Simulation summary

Within PET-OMat-S (machine-learned potential), tetragonal Fe<sub>8</sub>Ni (I4/mmm) is found to have a Hill shear modulus of 71.02 GPa, a Young's modulus (Voigt–Reuss–Hill average) of 182.1 GPa, an elastic stiffness coefficient c<sub>11</sub> of 199.5 GPa, an elastic stiffness coefficient c<sub>12</sub> of 102.5 GPa, an elastic stiffness coefficient c<sub>13</sub> of 113.5 GPa and an elastic stiffness coefficient c<sub>33</sub> of 193.8 GPa.
Within SG4, the (110) surface of Ta5W4Pt (P4/mmm) (9.1 Å film) (remark: doubtful: it includes the strain energy of another functional's geometry) is found to have a surface energy γ of 2.99 J/m².
hexagonal BiSbSi<sub>3</sub>S<sub>9</sub> (P6<sub>3</sub>) was studied in LAK (remark: doubtful: it includes the strain energy of another functional's geometry), where its enthalpy of formation equals -0.55 eV/atom.
The (0 1 0) facet of monoclinic Ru<sub>5</sub>Rh (Cm) (d<sub>slab</sub> = 4.0 Å) was studied in DFT (PBEsol), where its E<sub>vac</sub> − E<sub>F</sub> equals 4.58 eV.
A neutral zirconium monovacancy in tetragonal Zr<sub>2</sub>PtNi<sub>3</sub>Si<sub>4</sub> (P-4m2) (cell size N<sub>atoms</sub> = 40) was studied in DFT (PBEsol), where its density of states N(E) averaged over approximately E<sub>F</sub> ± 0.4 eV equals 0.445 states/eV per atom.
A neutral V vacancy (8-fold site) in V3O7 (Pmmn) (40-atom cell) was studied in DFT (LDA), where its net magnetic moment of the simulation cell (spin only) equals 1 Bohr magnetons and its max. atomic spin moment m<sub>s</sub> equals 0.654 Bohr magnetons.
Within r²SCAN+D3(BJ)-ATM+SOC, a zirconium-on-calcium substitution in hexagonal Ca<sub>2</sub>Mg<sub>3</sub>Ir (P6<sub>3</sub>/mmc) (1 of 12 replaced) is found to have a density of states N(E) averaged over approximately E<sub>F</sub> ± 0.4 eV of 0.583 states/eV per atom.
Within DFT (r2SCAN), a neutral palladium monovacancy (site 2 of 5) in tetragonal Pd<sub>14</sub>AuBi (P4/mmm) (cell size N<sub>atoms</sub> = 32) is found to have an average outward displacement of the defect's nearest neighbors of -0.040 angstrom and a maximum host-atom displacement of 0.051 angstrom.
UCdO4 (Cmmm) was studied in DD-RSH-CAM, where its computed widest gap in the density of states around E<sub>F</sub> equals 5.270 eV and its computed E<sub>gap</sub> (HOMO-LUMO) equals 5.270 eV.
tetragonal Ca<sub>8</sub>Y (I4/mmm) was studied in DFT (PBEsol), where its density of states N(E) averaged over approximately E<sub>F</sub> ± 0.2 eV equals 1.529 states/eV per atom, its Hill shear modulus equals 8.57 GPa, its Young's modulus (Voigt–Reuss–Hill average) equals 22.46 GPa, its elastic stiffness coefficient c<sub>11</sub> equals 35.17 GPa, its elastic stiffness coefficient c<sub>12</sub> equals 6.50 GPa and its elastic stiffness coefficient c<sub>13</sub> equals 17.26 GPa.
The (0 1 0) facet of orthorhombic SnPtO<sub>4</sub> (Cmmm) (d<sub>slab</sub> = 13.2 Å) was studied in HISS+SOC, where its VBM depth below vacuum equals 7.80 eV.
The (0 1 0) facet of monoclinic La<sub>6</sub>PS<sub>5</sub> (C2/m) (d<sub>slab</sub> = 18.6 Å) was studied in DFT (PBEsol), where its E<sub>vac</sub> − E<sub>F</sub> equals 2.26 eV.
Within DFT (r2SCAN), the (11-20) surface of YNi4Ga2Al (R-3m) (8.0 Å film) is found to have a mean NN distance of 2.418 angstrom, a slab thickness d between the centres of the outermost atoms of 6.212 angstrom and a smallest interatomic separation of 2.303 angstrom.
Within DFT (r2SCAN), a zirconium-on-scandium substitution in orthorhombic ScPtGa (Pnma) (1 of 8 replaced) is found to have a b-axis length of 4.320 angstrom, a lattice constant c of 7.514 angstrom, a ⟨d<sub>NN</sub>⟩ (dopant site, 14-fold coordination) of 3.039 angstrom and a volume change per atom of 0.198 %.
A neutral zirconium monovacancy in tetragonal HfZrAu<sub>2</sub>Ge<sub>4</sub> (P4mm) (cell size N<sub>atoms</sub> = 32) was studied in vdW-DF2, where its density of states N(E) averaged over approximately E<sub>F</sub> ± 0.4 eV equals 0.459 states/eV per atom.
Within DFT (r2SCAN), the (0 1 0) facet of monoclinic Y<sub>4</sub>CuIn (P2<sub>1</sub>/m) (d<sub>slab</sub> = 13.9 Å) is found to have a mean NN distance of 2.943 angstrom, a slab thickness d between the centres of the outermost atoms of 13.79 angstrom and a smallest interatomic separation of 2.765 angstrom.